crystal  symmetry  method  enthalpy of formation [eV atom⁻¹]
antiperovskite La3InO  Pm-3m, cubic  DFT (PBEsol)  -1.5